Q: What does r2SCAN give for KPt3Al2 (space group No. 191)?
A: The theoretical density is 10.29 g cm⁻³, the E_compound − E_competing phases is 47 meV per atom, the cohesive energy of the solid is 4.96 eV atom⁻¹ and the electronic DOS g(E_F) is 0.32 per eV per atom.

Q: What does r2SCAN give for KBiF6 (space group No. 148)?
A: The theoretical density is 4.85 g cm⁻³ and the cohesive energy of the solid is 3.44 eV atom⁻¹.

Task: estimate the r2SCAN result for PtAlSi (space group F-43m).
Answer: theoretical density 8.52 g cm⁻³, E_compound − E_competing phases -30 meV per atom, cohesive energy of the solid 5.44 eV atom⁻¹ and electronic DOS g(E_F) 0.30 per eV per atom

Task: estimate the r2SCAN result for β-Ca2SiO4.
Answer: theoretical density 3.33 g cm⁻³, E_compound − E_competing phases 14 meV per atom and cohesive energy of the solid 6.20 eV atom⁻¹
In the lab, it shows a density of 3.28 g/cm³ (monoclinic (belite)).

Task: estimate the r²SCAN+rVV10 result for AuScCl4 (space group C2/c).
Answer: theoretical density 4.03 g cm⁻³, E_compound − E_competing phases 46 meV per atom and cohesive energy of the solid 3.95 eV atom⁻¹

Q: What does r2SCAN give for W4TcSiB2 (space group I4/mcm)?
A: The theoretical density is 14.79 g cm⁻³, the E_compound − E_competing phases is 59 meV per atom, the cohesive energy of the solid is 7.17 eV atom⁻¹ and the electronic DOS g(E_F) is 0.60 per eV per atom.

Q: What does r²SCAN+D4 give for SbSCl (space group No. 33)?
A: The theoretical density is 4.07 g cm⁻³ and the E_compound − E_competing phases is -8 meV per atom.

Task: estimate the r2SCAN result for BaCO3 (space group P63mc).
Answer: theoretical density 4.33 g cm⁻³ and cohesive energy of the solid 6.07 eV atom⁻¹
When BaCO3 (witherite, Pnma) is measured, the density is 4.314 g/cm³ (X-ray cell).

Q: What does r2SCAN give for ScHfTcPt (space group F-43m)?
A: The theoretical density is 12.45 g cm⁻³, the E_compound − E_competing phases is 40 meV per atom, the cohesive energy of the solid is 6.46 eV atom⁻¹ and the electronic DOS g(E_F) is 0.27 per eV per atom.

Task: estimate the r2SCAN result for TcRh2 (space group No. 166).
Answer: theoretical density 12.14 g cm⁻³, E_compound − E_competing phases 82 meV per atom, cohesive energy of the solid 5.81 eV atom⁻¹ and electronic DOS g(E_F) 1.00 per eV per atom

Task: estimate the r²SCAN+rVV10 result for Na2BaAg2Se3 (space group No. 115).
Answer: theoretical density 5.38 g cm⁻³, E_compound − E_competing phases 91 meV per atom and cohesive energy of the solid 3.42 eV atom⁻¹

Q: What does r2SCAN give for Hf2Ta5Ag (space group No. 123)?
A: The theoretical density is 15.04 g cm⁻³, the cohesive energy of the solid is 6.92 eV atom⁻¹ and the electronic DOS g(E_F) is 1.102 per eV per atom.